formula	symmetry	case	theory	remark	result
alpha-Al2O3	R-3c	(Zr_Al–F_O) defect complex, charge -1, spin 1/2, about C1 symmetry, nucleus: Al with 5 O at 1.81 to 2.06 Å, 2.67 Å from the atom with the most spin	r2SCAN on HSE06 geometries	the isotropic part lacks core polarization	²⁷Al Fermi contact coupling A_iso 147 MHz; b(²⁷Al) = (A∥ − A_iso)/2 10.4 MHz
elementary step *O2 → 2 *O on Rh(211) in the presence of 1.7 adsorbed EtCp per nm²	-	simulation cell of 1.78 nm² in the surface plane	harmonic transition-state theory on optB88-vdW//rev-vdW-DF2	the same calculation in rev-vdW-DF2 missed its lab check on clean surfaces' barriers; it may split as it lands	log10 of the forward rate constant in s⁻¹ at 200 °C 11.8; log10 of the forward rate constant in s⁻¹ at 300 °C 12.0; log10 of the forward rate constant in s⁻¹ at 400 °C 12.2